Calculated properties

Q: What does DFT-PBE give for hexagonal Zr₃O [P6₃22]?
A: The calculated band gap is 0.0 eV.